| Crystal | Symmetry | Method | Magnetization M [μB/atom] |
|---|---|---|---|
| orthorhombic Eu1 Pb4 Pd2 Yb1 | Amm2 | DFT (r2SCAN) | 0.00 |